Computed values

According to PET-MAD-S 1.6 (machine-learned potential), ordered Cd₀.₂Zn₀.₈S₀.₈Se₀.₂ in R3m (ε_biax = -0.75% in the (0001) plane) has a strain energy E_s of 0.943 meV per atom and a direction-averaged in-plane stress σ_ip (positive for tension) of -0.973 GPa. At the PET-MAD-S 1.6 (machine-learned potential) level, T1-phase NaNbO₃ (ε_biax = -4.5% in the (001) plane) shows a strain energy E_s of 47.48 meV per atom and a direction-averaged in-plane stress σ_ip (positive for tension) of -15.77 GPa. At the PET-OMat-S (machine-learned potential) level, In₇PAs₆ in R3 (ε_biax = -1.5% in the (112̄0) plane) shows a strain energy E_s of 4.004 meV per atom and a direction-averaged in-plane stress σ_ip (positive for tension) of -1.492 GPa. At the PBE+D3(BJ) level, MoSeTe in P3m1 (+1.5% biaxial strain in the (0001) plane, other dimensions held) shows a strain energy E_s of 5.485 meV per atom and a direction-averaged in-plane stress σ_ip (positive for tension) of 2.734 GPa. At the DFT (PBEsol) level, beta-tridymite SiO2 in P63/mmc (+1.2% uniaxial strain along [11-20]) shows a strain energy E_s of 1.088 meV per atom and a uniaxial stress σ (positive in tension) of 1.730 GPa. At the DFT (PBE) level, SrIn₂SbP in P6₃mc (uniaxially strained by +1.5% along [0001]) shows a strain energy E_s of 1.344 meV per atom and a uniaxial stress σ (positive in tension) of 0.939 GPa. At the RPBE level, cubic BaZrO3 in Pm-3m (+1% uniaxial strain along [111]) shows a strain energy E_s of 0.992 meV per atom and a uniaxial stress σ (positive in tension) of 2.063 GPa. According to DFT (PBE), argutite (GeO₂) (-4.5% axial strain along [001] at fixed cross-section) has a strain energy E_s of 35.03 meV per atom and a uniaxial stress σ (positive in tension) of -27.01 GPa. At the revPBE level, NiCuAl2 in P4/mmm (+3% uniaxial strain along [001]) (remark: doubtful) shows a strain energy E_s of 2.496 meV per atom. At the DFT (PBEsol) level, ordered In₀.₅Al₀.₅N in Cm (ε_biax = +1.2% in the (100) plane) shows a strain energy E_s of 3.323 meV per atom and a direction-averaged in-plane stress σ_ip (positive for tension) of 3.755 GPa. At the MACE-MPA-0 (machine-learned potential) level, BaPbHf₂O₆ in P4/mmm (ε_biax = +2.25% in the (110) plane) shows a strain energy E_s of 13.57 meV per atom and a direction-averaged in-plane stress σ_ip (positive for tension) of 6.366 GPa. At the DFT (r2SCAN) level, calcite-type SrCO₃ (+3% axial strain along [11̄00] at fixed cross-section) shows a strain energy E_s of 4.172 meV per atom and a uniaxial stress σ (positive in tension) of 3.436 GPa. According to PET-OMAD-S (machine-learned potential), Ag₆AlSb in Pmm2 (uniaxially strained by -1% along [010]) has a strain energy E_s of 0.360 meV per atom and a uniaxial stress σ (positive in tension) of -0.659 GPa. According to PET-OMAD-S+D3(BJ) (machine-learned potential), FeGa3 in P42/mnm (+2% biaxial strain in the (001) plane) has a strain energy E_s of 6.456 meV per atom and a direction-averaged in-plane stress σ_ip (positive for tension) of 3.414 GPa. According to DFT (PBEsol), ZnSiS₃ in Cc (uniaxially strained by +1.5% along [001]) has a strain energy E_s of 1.173 meV per atom and a uniaxial stress σ (positive in tension) of 1.315 GPa. At the MACE-MPA-0 (machine-learned potential) level, TaNb₂N₃ in Amm2 (uniaxially strained by -1% along [100]) shows a strain energy E_s of 1.486 meV per atom and a uniaxial stress σ (positive in tension) of -4.356 GPa. At the PET-OMAD-S (machine-learned potential) level, HfNb₃N₄ in P6̄m2 (ε_biax = -2.25% in the (101̄0) plane) shows a strain energy E_s of 18.11 meV per atom and a direction-averaged in-plane stress σ_ip (positive for tension) of -12.42 GPa. According to DFT (PBEsol), BaSe3 in P-421m (+2.25% biaxial strain in the (001) plane) has a strain energy E_s of 6.133 meV per atom and a direction-averaged in-plane stress σ_ip (positive for tension) of 1.616 GPa. At the DFT (PBE) level, GaAs (ε_biax = +1% in the (110) plane) shows a strain energy E_s of 1.946 meV per atom and a direction-averaged in-plane stress σ_ip (positive for tension) of 1.284 GPa. At the PET-OMat-S (machine-learned potential) level, Cr₃Fe₃Ni₂C₂ in P4̄m2 (uniaxially strained by -1.6% along [110]) shows a strain energy E_s of 1.770 meV per atom and a uniaxial stress σ (positive in tension) of -3.465 GPa. According to PET-OMat-S+D3(BJ) (machine-learned potential), ordered Mg₀.₅Zn₀.₅Se in R3m (uniaxially strained by +1.5% along [112̄0]) has a strain energy E_s of 0.976 meV per atom and a uniaxial stress σ (positive in tension) of 0.840 GPa. According to MACE-MPA-0 (machine-learned potential), Ni₄As₃Bi in Pmm2 (uniaxially strained by -1% along [100]) has a strain energy E_s of 0.603 meV per atom and a uniaxial stress σ (positive in tension) of -1.212 GPa. At the DFT (PBEsol) level, TiSiC₂ in R3m (ε_biax = +0.75% in the (0001) plane) shows a strain energy E_s of 1.580 meV per atom and a direction-averaged in-plane stress σ_ip (positive for tension) of 2.952 GPa. At the PET-OMat-S+D3(BJ) (machine-learned potential) level, LaLuTa₂O₈ in C2 (ε_biax = +2% in the (001) plane) shows a strain energy E_s of 6.413 meV per atom and a direction-averaged in-plane stress σ_ip (positive for tension) of 3.747 GPa.